[CCSD(T)//ωB97X-D3(BJ)] gas-phase dissociative ionization e⁻ + Se(OH)(OtBu) → Se(OH)⁺ + OtBu + 2 e⁻ (remark: not checked against measurements): thermochemical threshold energy at 0 K = 11.75 eV